First-principles data

Calculations on a Sc_{Al}-Mg_{Al} pair in aluminum nitride (charge 0, spin 1/2, about Cs symmetry, nucleus: Al with 4 N at 1.87 to 1.90 Å, 1.9 Å from the atom with the most spin) with hybrid DFT (HSE06) (remark: the isotropic part lacks core polarization) yield an isotropic ²⁷Al HFCC of -24.4 MHz and a ²⁷Al anisotropic hyperfine constant b (A∥ = a + 2b) of 0.83 MHz.